According to SevenNet-0+D3(BJ) (machine-learned potential), GaTeSiAs in P3m1 (remark: doubtful: it relaxed to a cell whose proportions differ from the given one's by over 8%) has a lowest optical phonon at the zone centre (negative if imaginary) of 42.23 cm⁻¹. At the PBEsol level, Fe4Mo in I4/m shows a lowest optical phonon at the zone centre (negative if imaginary) of 189.0 cm⁻¹. At the PBEsol level, Al4Sc5La in P4/mmm shows a lowest optical phonon at the zone centre (negative if imaginary) of 70.60 cm⁻¹. At the rVV10 level, HfTaSe2Te2 in Cm shows a lowest optical phonon at the zone centre (negative if imaginary) of 65.68 cm⁻¹. According to PBEsol, Rh4MoZr5 in P4/mmm has a lowest optical phonon at the zone centre (negative if imaginary) of 44.24 cm⁻¹. According to PBEsol, PtMnBaO6 in P312 has a lowest optical phonon at the zone centre (negative if imaginary) of 86.80 cm⁻¹. According to MACE-MPA-0 (machine-learned potential), AuRh2La2 in Cmmm has a lowest optical phonon at the zone centre (negative if imaginary) of 45.09 cm⁻¹. At the PBEsol level, PdSrTe in P-6m2 shows a lowest optical phonon at the zone centre (negative if imaginary) of 45.30 cm⁻¹. At the PBEsol level, SnGeTe3 in Ima2 shows a lowest optical phonon at the zone centre (negative if imaginary) of 37.51 cm⁻¹. According to PET-MAD-S 1.6+D3(BJ) (machine-learned potential), magnesium molybdate in C2/c has a lowest optical phonon at the zone centre (negative if imaginary) of 112.0 cm⁻¹. At the Stillinger-Weber (force field) level, CdHg2Zn2Se5 in Imm2 shows a lowest optical phonon at the zone centre (negative if imaginary) of 41.17 cm⁻¹. At the SevenNet-0 (machine-learned potential) level, WZrGe in Pnma (remark: doubtful: it relaxed to a cell whose proportions differ from the given one's by over 8%) shows a lowest optical phonon at the zone centre (negative if imaginary) of 79.16 cm⁻¹. According to PET-OMAD-S (machine-learned potential), RbLiBr2 in Immm has a lowest optical phonon at the zone centre (negative if imaginary) of 14.35 cm⁻¹. At the PBEsol level, Ir2AuSi2 in I4/mmm shows a lowest optical phonon at the zone centre (negative if imaginary) of 93.76 cm⁻¹. At the PBEsol level, NbTa11 in Cmmm shows a lowest optical phonon at the zone centre (negative if imaginary) of 81.89 cm⁻¹. At the PBEsol level, AgW6 in R-3 shows a lowest optical phonon at the zone centre (negative if imaginary) of -28.04 cm⁻¹. At the PET-MAD-S 1.6 (machine-learned potential) level, MoTi4Zr2N7 in C2/m shows a lowest optical phonon at the zone centre (negative if imaginary) of -204.5 cm⁻¹. At the PBEsol level, Al3PtY3Ge2 in P-62m shows a lowest optical phonon at the zone centre (negative if imaginary) of 94.92 cm⁻¹. At the MACE-MPA-0 (machine-learned potential) level, Hf3ZrIn3 in P63/m shows a lowest optical phonon at the zone centre (negative if imaginary) of 48.74 cm⁻¹. At the EAM (force field) level, CoCu2Al in R3m shows a lowest optical phonon at the zone centre (negative if imaginary) of 60.39 cm⁻¹. According to PET-OMat-S (machine-learned potential), NiSiSe in Pca2_1 has a lowest optical phonon at the zone centre (negative if imaginary) of 122.6 cm⁻¹. At the SevenNet-l3i5+D3(BJ) (machine-learned potential) level, Ca2ZnO3 in Cmc21 shows a lowest optical phonon at the zone centre (negative if imaginary) of 119.0 cm⁻¹. At the MACE-MPA-0+D3(BJ) (machine-learned potential) level, calcium zirconate in R3c shows a lowest optical phonon at the zone centre (negative if imaginary) of 173.1 cm⁻¹. According to MACE-MPA-0 (machine-learned potential), NiAuSnBi in P3m1 has a lowest optical phonon at the zone centre (negative if imaginary) of 74.52 cm⁻¹. According to SevenNet-0 (machine-learned potential), Rh7Nb3 in C2/m has a lowest optical phonon at the zone centre (negative if imaginary) of 54.95 cm⁻¹. According to PBEsol, Al2Fe2La2C in C2/m has a lowest optical phonon at the zone centre (negative if imaginary) of 102.4 cm⁻¹. At the PET-OMat-S (machine-learned potential) level, Ni3Ir2 in R-3m shows a lowest optical phonon at the zone centre (negative if imaginary) of 59.34 cm⁻¹. According to PET-MAD-S 1.6 (machine-learned potential), Ru3Nb2Ti in P4/mmm has a lowest optical phonon at the zone centre (negative if imaginary) of 84.10 cm⁻¹. At the PET-OMat-S (machine-learned potential) level, Ca3NiAl3Si2 in P-62m shows a lowest optical phonon at the zone centre (negative if imaginary) of 153.3 cm⁻¹. According to PBEsol, Zn2PdNb in P4/mmm has a lowest optical phonon at the zone centre (negative if imaginary) of 124.1 cm⁻¹. According to MACE-MPA-0 (machine-learned potential), SnLaMg in P4/nmm has a lowest optical phonon at the zone centre (negative if imaginary) of 51.32 cm⁻¹. At the r2SCAN level, NiGaO3 in R-3 shows a lowest optical phonon at the zone centre (negative if imaginary) of 173.5 cm⁻¹.